clean β-Si₃N₄(0001) surface, C atom (bonded to 3 H and C; 2.3 Å above the adsorbate-free surface's top heavy atom) of intact adsorbed SiH2(NEt2)2, adsorption density 0.67 nm⁻²
functional: r²SCAN ΔSCF on r²SCAN+rVV10 geometries
remark: not checked against measurements; the surface is metastable, as it has a lower form; partly dissociated, with a bond stretched by over 18%; at best metastable, as a reacted form is lower
C 1s chemical shift with respect to C bonded to 3 H and C in BDEAS vapor: -0.25 eV
initial-state part of the C 1s shift (relative to C bonded to 3 H and C in gaseous SiH2(NEt2)2): 0.74 eV
final-state (screening) part of the C 1s shift (relative to C bonded to 3 H and C in gaseous SiH2(NEt2)2): -0.99 eV

lone iridium adatom at a B step on Ir(111) whose edge has titanium in every second site
functional: RPBE
remark: the same calculation in r2SCAN+rVV10 missed its lab check on barriers; the adatom is metastable, as it's lower once it enters or rearranges the surface; the added element's arrangement is assumed
exchange barrier for interlayer transport down the step, measured from the upper-edge site: 0.232 eV

initially bare 4H-SiC(112̄0) after adsorption of 3.7 Br per nm², reaction 1/2 Br2(g) → Br(surface), 1.07 nm^2 surface supercell
functional: r²SCAN+rVV10
remark: this method missed its lab check on metals
mean differential reaction energy over the range from zero to this coverage: -2.00 eV
ΔEr averaged over the coverage interval starting at 1.9 nm⁻² and ending at this coverage: -2.06 eV

copper (space group Fm3̄m), Co-F complex formed by replacing two Cu atoms with one Co and one F, 108-site supercell, pair separation 2.09 Å, lattice-site separation 2.53 Å, 4 common host neighbors
functional: r2SCAN meta-GGA
remark: a lower filling of the d orbitals may be missing
μ(Co): 1.87 μ_B
μ(F): 0.01 μ_B

borosilicate glass with four B to 15 Si (modelled as Si30B8O72), one NH3 molecule, at one cell's lowest site, centred 2.09 Å from the nearest atom of the undisturbed glass, closest contact N to B 1.65 Å
functional: PBE0-D3(BJ) on r²SCAN+rVV10 geometries
remark: not checked against measurements; the glass is a bond-switching model
ΔE_sol (free gas → dissolved state, negative if exothermic): -1.07 eV

amorphous HfO₂ with 6.7 F/nm², ligand transfer F* + Ga(CH3)3 → CH3* + GaF(CH3)2, which hands CH3 to a top Hf atom (originally bonded to 5 F and 1 O), 1.19 nm^2 surface supercell
functional: transition-state theory on rev-vdW-DF2//r²SCAN+rVV10
remark: r2SCAN+rVV10 missed its lab check on barriers; a higher saddle may lie on the way; a lower path may exist; one patch of a glass that a learned potential made; the barrier may be largely the molecule's release from another site; the products lie above the transition state; the saddle may be that of another motion; the surface is metastable, as it has a lower form
log10 of the pseudo-first-order rate constant in s⁻¹ per free site, from the gas at 1 Torr and 150 °C: -9.2
log10 of the pseudo-first-order rate constant in s⁻¹ per free site, from the gas at 1 Torr and 250 °C: -7.4
log10 of the pseudo-first-order rate constant in s⁻¹ per free site, from the gas at 1 Torr and 350 °C: -6.1
log10 of the rate constant (s⁻¹) from the adsorbed state at 150 °C: -2.9
log10 of the rate constant (s⁻¹) from the adsorbed state at 250 °C: 0.4
log10 of the rate constant (s⁻¹) from the adsorbed state at 350 °C: 2.6

a-GeS₂, reaction S-S + CH3OH → S-OCH3 + H-S of one molecule with one S-S bond, reacting bond 2.06 Å long, chosen for a low transition-state energy, attacked atom S bonded to 1 S and 1 Ge, leaving atom S bonded to 1 S and 1 Ge, angle 100° to the bond
functional: PBE0-D3(BJ) on r²SCAN+rVV10 geometries
remark: the same calculation in r2SCAN+rVV10 missed its lab check on reaction energies; a learned potential made the glass; other bonds change too
E(product) − E(empty glass) − E(free molecule): 1.19 eV

θ-alumina, Mg–N complex (Mg_Al–N_O), energetically preferred configuration in each charge state
functional: r2SCAN meta-GGA
remark: the pair may not be bound; not checked against measurements
trap level Et − Ev (0/-1): 0.89 eV
pressure coefficient of the (0/-1) charge transition level with respect to the valence band edge: -3 meV/GPa
pressure coefficient of EC − ε(0/-1): 48 meV/GPa

wurtzite CdSe (P63mc) with Br on 1.39% of the Se sites (2.4×10²⁰ cm⁻³), periodic array of neutral dopants, at the undoped r2SCAN+rVV10 lattice, site symmetry 3m
functional: r2SCAN meta-GGA
remark: not checked against measurements
average first-shell distance around bromine: 2.886 Å
shortest Br nearest-neighbor distance: 2.881 Å
longest bond length around Br: 2.903 Å
Br off-centering distance: 0.01 Å
average bond length of the replaced host atom before doping: 2.642 Å

interstitial P atom beneath the PtSi(011) surface with Si termination, b<a<c axes, P at 1.3 atoms per nm², lowest-energy site in the 2.37–4.73 Å depth range
functional: rev-vdW-DF2
remark: this method missed its lab check on pure metals; metastable, as a structure with a displaced host atom lies lower
energy of absorption per P atom from PH₃ gas with release of 3/2 H₂ gas (negative if exothermic): 2.87 eV
energy with respect to surface-adsorbed P: 3.15 eV

vacancy-compensated La-doped Pca2₁ HfO₂, La on 12.5% of cation sites and vacancies on 3.12% of O sites, (001) film, εxx = εyy = +2%, single SQS cell (Hf₂₈La₄O₆₂), lowest unconstrained switching pathway found, 32 f.u. switched
functional: DFT (PBEsol)
remark: not checked against measurements; the polar phase is strongly distorted
energy barrier for polarization reversal: 85.1 meV per formula unit

amorphous In-Zn oxide (In:Zn = 5:1), O atom (bonded to 4 In; to 3 In without the defect; 2.73 Å from the defect) at an O vacancy holding one H (charge -1; as H on metal; the missing O was bonded to 4 In; nearest metals In at 1.7 Å, In at 2.4 Å, In at 2.4 Å, In at 2.8 Å and Zn at 3.4 Å)
functional: r2SCAN meta-GGA
remark: not checked against measurements; a learned potential made the glass; metals trap two of the electrons, and in HSE06 such forms are almost never as stable as charge +1; without the cell's charged background, about 0.2 eV higher per unit of positive charge; with the core hole its sign may differ
initial-state O 1s core-level binding energy shift relative to the O average in the defect-free film: 0.06 eV
defect-induced initial-state shift in the O 1s binding energy of the same atom: 0.41 eV

amorphous InZnO_x (In/Zn = 1/2), Zn atom (bonded to 4 O; 2.90 Å from the defect) at an O vacancy (charge +2; the missing O was bonded to 1 In and 3 Zn; nearest metals Zn at 1.9 Å, Zn at 2.3 Å, In at 2.3 Å, Zn at 2.6 Å and Zn at 2.9 Å)
functional: r2SCAN meta-GGA
remark: not checked against measurements; a learned potential made the glass; without the cell's charged background, about 0.2 eV higher per unit of positive charge; with the core hole its sign may differ
initial-state Zn 1s core-level binding energy shift relative to the Zn average in the defect-free film: -0.03 eV
defect-induced initial-state shift in the Zn 1s binding energy of the same atom: 0.04 eV

hexagonal lanthanum oxide, Si-on-La substitution (Si_La), charge 0, spin 1/2, about Cs symmetry, nucleus: La with 7 O at 2.35 to 2.74 Å, 8.64 Å from the atom with the most spin
functional: HSE06 hybrid DFT
remark: hardly checked against measurements for such a metal; this charge is never the stable one; probably depends on the cell's size; the orbital term is left out, and may be large; the isotropic part lacks core polarization
isotropic part of the ¹³⁹La hyperfine tensor: 12.5 MHz
anisotropic ¹³⁹La hyperfine coupling constant b (A∥ = a + 2b): -0.25 MHz

gaseous Ni(OH)(dmap), name: (1-dimethylamino-2-propoxo)(hydroxo)nickel
functional: G0W0@ωB97X-D3(BJ)//ωB97X-D3(BJ)
remark: not checked against measurements
EB of occupied level 25 (numbered from the HOMO, degenerate levels grouped): 13.7 eV
EB of occupied level 26 (numbered from the HOMO, degenerate levels grouped): 13.7 eV
EB of occupied level 27 (numbered from the HOMO, degenerate levels grouped): 14.0 eV
EB of occupied level 28 (numbered from the HOMO, degenerate levels grouped): 14.4 eV
EB of occupied level 29 (numbered from the HOMO, degenerate levels grouped): 14.6 eV
EB of occupied level 30 (numbered from the HOMO, degenerate levels grouped): 14.7 eV

yttrium oxide (space group Ia3̄), bixbyite-type, [110] tensile loading, all other stress components relaxed
functional: r2SCAN meta-GGA
σ_true at 1% tensile strain: 1.77 GPa
σ_true at 2.5% tensile strain: 4.27 GPa
σ_true at 5% tensile strain: 8.16 GPa
σ_true at 7.5% tensile strain: 11.6 GPa
σ_true at 10% tensile strain: 14.6 GPa
σ_true at 12.5% tensile strain: 17.0 GPa

single Fe atom adsorbed on clean ZrN(100)
functional: rev-vdW-DF2
remark: the same calculation in r2SCAN+rVV10 missed its lab check on metal adatoms; the program warned about an electronic state
energy change on adsorbing an isolated atom on the surface (negative if bound): -2.994 eV

amorphous InZnO_x (In/Zn = 1/3), Zn atom (bonded to 3 O; to 4 O without the defect; 2.25 Å from the defect) at an O vacancy with one H 3.4 Å away (charge -1; as H on metal; the missing O was bonded to 3 In and 1 Zn; the metals nearest to the vacant site are In at 1.7 Å, Zn at 2.0 Å, Zn at 2.2 Å, Zn at 2.7 Å and Zn at 3.0 Å)
functional: LAK on r²SCAN geometries
remark: such values missed their lab check; a learned potential made the glass; it may ionize in a larger cell; metals trap two of the electrons, and in HSE06 such forms are almost never as stable as charge +1
⁶⁷Zn quadrupole coupling constant (C_Q): 47.0 MHz

interstitial H at the coincidence interface of Al-terminated θ-CuAl2(001) with N-terminated WC-type TaN(0001), one solute atom per 1.08 nm², matched at 3:15 surface cells, rotated by 15°, TaN strained by 0.1% and -3.7%
functional: r2SCAN meta-GGA
remark: not checked against measurements; an idealized interface, with no sites tried inside the TaN; the fracture surfaces are metastable; the conductor would break within itself first
E_seg^FS, interstitial solute from bulk CuAl₂ to the TaN fracture surface (negative = bound): -1.64 eV

HCOOH* → CHOH* + O* on Ru(101̄5) with 1.2 chd per nm², 1.69 nm² cell, chd: 1,3-cyclohexadiene
functional: rev-vdW-DF2
r(O···C) of the scissile bond in the transition structure: 1.90 Å
rigid-slab imaginary frequency at the first-order saddle point, given as a positive number: 300 cm-1
total net Bader charge of the adsorbed species in the TS geometry: -0.70 e
ZPE difference between transition state and initial state: -0.04 eV

α-cristobalite SiO₂(101) at a single-silanol coverage of 4.9 groups/nm², etch step (*O)SiF(CH3)2 + HF(g) + NH3(g) → *OH + NH3(g) + SiF2(CH3)2(g) (HF breaking the last Si-O back bond, with NH3 as the proton's relay), supercell cross-section 1.63 nm²
functional: r²SCAN+rVV10
remark: this method missed its lab check on barriers; a barrierless path may exist; a higher saddle may lie on the way
barrier height relative to the separated reactants: -0.89 eV
reverse barrier height measured from the adsorbed product state: 0.35 eV

hydroxylated rutile SnO2(110), with 4.7 terminal OH and 4.7 bridging OH per nm², reaction O-H* + SnMe(NMe2)3 → O-Sn(NMe2)3* + CH4 (first ligand exchange), 1.29 nm² cell
functional: rev-vdW-DF2//r²SCAN+rVV10
remark: r2SCAN+rVV10 missed its lab check on barriers; a barrierless path may exist; a lower path may exist; other bonds change too; sensitive to the slab's thickness
activation energy of the reverse reaction starting from the adsorbed products: 2.38 eV

Al(C₂H₅)₃* on Al/Cu-terminated η2-CuAl(001), Miller indices in the b < c < a setting
functional: rev-vdW-DF2
remark: this method missed its lab check; some starts fell apart, so it may be short-lived
ΔE_ads (negative for stable adsorption): -1.50 eV
formation energy w.r.t. Al(s) + CH₄(g) + H₂(g): 2.90 eV

pristine AlN(101̄0), etch step *AlBr + HBr(g) → *AlBr-Br + H (on 1 N), where Br is shared with Al (HBr splitting its H-Br bond; once the site has reacted with 1 HBr), supercell cross-section 0.93 nm²
functional: HSE06-D3(BJ)//r²SCAN+rVV10
remark: not checked against measurements; other bonds change too; the product isn't quite the equation's
relative energy of the product (separated reactants = 0): -3.20 eV